First-principles data

## rhombohedral VSb<sub>3</sub>S<sub>8</sub> [R-3m], constrained to the VSb<sub>3</sub>Se<sub>8</sub> lattice
HSE06+D3(BJ) results
maximum spin magnetic moment on a single atom: 2.007 μB

## monoclinic CrBr<sub>2</sub> [C2/m]
optB86b-vdW results
maximum spin magnetic moment on a single atom: 3.715 μB